DFT results

| Compound | Symmetry | Case | Theory | Remark | Result |
|---|---|---|---|---|---|
| delafossite PdCoO₂ | R3̄m | O-site Cl, 1 out of 14 | DFT (r2SCAN) | - | DOS near E_F (about ±0.4 eV) 0.285 states/eV per atom |
| In₃P₂As | I4/mmm | In-site Pb (next to 4 As and 2 P), with 16.7% lead | AM05 | - | DOS near E_F (about ±0.4 eV) 0.494 states/eV per atom |
| NbMo₃S₃Se₅ | Pm | - | r²SCAN+rVV10 | doubtful | DOS near E_F (about ±0.4 eV) 0.246 states/eV per atom |
| LaTiO3 | I4/mcm | - | DFT (LDA) | - | DOS near E_F (about ±0.4 eV) 0.436 states/eV per atom |
| MoMn2Si | Fm-3m | neutral Mn-on-Si antisite, 32-atom cell | DFT (LDA) | - | DOS near E_F (about ±0.4 eV) 0.610 states/eV per atom; spin polarisation near the Fermi level 5.23 %; total magnetization of the cell 0.904 μB; largest local magnetic moment (spin contribution) 0.826 μB |
| FeMn | Pm3̄m | Mn-site Ni, with 6.25% nickel | DFT (PBEsol) | - | DOS near E_F (about ±0.4 eV) 1.359 states/eV per atom; spin polarisation near the Fermi level 41.14 %; total magnetization of the cell 48.6 μB; largest local magnetic moment (spin contribution) 1.873 μB |
| iridium(IV) oxide (IrO₂) | P4₂/mnm | Ir-site Sb, 1 out of 8 | DFT (LDA) | - | DOS near E_F (about ±0.4 eV) 0.422 states/eV per atom |
| Ta₈C₅ | R3̄m | - | DFT (PBEsol) | - | DOS near E_F (about ±0.4 eV) 0.413 states/eV per atom |
| beryllium (Be) | P6₃/mmc | neutral B at an interstitial site, supercell of 72 atoms | DFT (PBEsol) | - | DOS near E_F (about ±0.4 eV) 0.081 states/eV per atom |
| ordered Zr₀.₅Ti₀.₅Si₂ | F222 | - | optB88-vdW | - | DOS near E_F (about ±0.4 eV) 0.362 states/eV per atom |
| Mg6AlSn | P-6m2 | Cd substituting for Mg (site 2 of 2), 1 in 18 | DFT (LDA) | - | DOS near E_F (about ±0.4 eV) 0.434 states/eV per atom |
| Ir₄ZnAlB₄ | C2/m | neutral H at an interstitial site, supercell of 30 atoms | DFT (PBEsol) | - | DOS near E_F (about ±0.4 eV) 0.212 states/eV per atom |
| SnGe7 | Pmm2 | neutral Sn vacancy, 32-atom cell | DFT (LDA) | - | DOS near E_F (about ±0.4 eV) 0.233 states/eV per atom |
| NiCu | P6̄m2 | Cu-site Co, with 5.56% cobalt | DFT (LDA) | - | DOS near E_F (about ±0.4 eV) 1.155 states/eV per atom; spin polarisation near the Fermi level -26.91 %; total magnetization of the cell 5.597 μB |
| Ta₄NbVN₆ | P3 | - | DFT (PBEsol) | - | DOS near E_F (about ±0.4 eV) 0.190 states/eV per atom; ΔE_mix vs. P6̄ Ta₅VN₆ and P6̄ Nb₅VN₆ -4.626 meV per atom |
| NbMo₂ | P3̄m1 | neutral antisite Nb on the Mo sublattice, supercell of 27 atoms | DFT (PBEsol) | - | DOS near E_F (about ±0.4 eV) 0.570 states/eV per atom |
| rock-salt hafnium(III) nitride | Fm3̄m | Hf-site W, with 6.25% tungsten | PW91 | - | DOS near E_F (about ±0.4 eV) 0.292 states/eV per atom |
| TiCo | P4/mmm | - | DFT (r2SCAN) | - | DOS near E_F (about ±0.4 eV) 0.610 states/eV per atom; spin polarisation near the Fermi level 64.32 %; largest local magnetic moment (spin contribution) 1.288 μB |
| CsCl-type iron rhodium | - | Rh-site Ag, 1 out of 16 | DFT (PBEsol) | - | DOS near E_F (about ±0.4 eV) 1.092 states/eV per atom; spin polarisation near the Fermi level -64.27 %; total magnetization of the cell 65.24 μB; largest local magnetic moment (spin contribution) 3.111 μB |
| Ta₃Nb₂VN₆ | P321 | - | vdW-DF-cx | - | DOS near E_F (about ±0.4 eV) 0.158 states/eV per atom |
| Si₃C | P3m1 | neutral Si vacancy (site 1 of 9), supercell of 36 atoms | DFT (PBEsol) | - | DOS near E_F (about ±0.4 eV) 0.200 states/eV per atom |
| TiPt₃Si₄ | Pm | Si-site Zn (site 2 of 4), 1 out of 16 | DFT (r2SCAN) | - | DOS near E_F (about ±0.4 eV) 0.424 states/eV per atom |
| molybdenum (Mo) | - | substitutional Pb atom, with 1.85% lead | DFT (PBE) | - | DOS near E_F (about ±0.4 eV) 0.635 states/eV per atom |
| palladosilicide (dipalladium silicide) | - | Si-site Bi (site 2 of 2), with 11.1% bismuth | DFT (PBEsol) | - | DOS near E_F (about ±0.4 eV) 0.185 states/eV per atom |
| WTiSe₄ | - | isolated sheet | DFT (LDA) | - | DOS near E_F (about ±0.4 eV) 0.566 states/eV per atom |
| LaRhSi₃ | I4mm | - | DFT (LDA) | doubtful: the average over energy may be far from the value at the Fermi level itself, and can even change the other way | DOS near E_F (about ±0.4 eV) 0.335 states/eV per atom |
| LaRu₂Si₂ | I4/mmm | Ru-site Ag, 1 out of 10 | DFT (PBE) | - | DOS near E_F (about ±0.4 eV) 0.494 states/eV per atom |
| Hf2CN | C2/m | neutral Hf vacancy (site 2 of 3), 24-atom cell | DFT (r2SCAN) | - | DOS near E_F (about ±0.4 eV) 0.269 states/eV per atom |
| germanium (Ge) | - | substitutional Sn atom, 1 out of 32 | DFT (r2SCAN) | - | DOS near E_F (about ±0.4 eV) 0.019 states/eV per atom |
| PdIn | Pm-3m | Fe substituting for In, 1 in 16 | DFT (PBEsol) | - | DOS near E_F (about ±0.4 eV) 0.419 states/eV per atom; spin polarisation near the Fermi level -19.01 %; total magnetization of the cell 3.237 μB; largest local magnetic moment (spin contribution) 3.118 μB |
| C14 ZrMn2 | P63/mmc | - | AM05 | - | DOS near E_F (about ±0.4 eV) 1.315 states/eV per atom; spin polarisation near the Fermi level 11.69 %; largest local magnetic moment (spin contribution) 0.807 μB |
| Sn₃Si₄ | R3m | Si-site Al (site 1 of 8), with 12.5% aluminum | DFT (r2SCAN) | - | DOS near E_F (about ±0.4 eV) 0.168 states/eV per atom |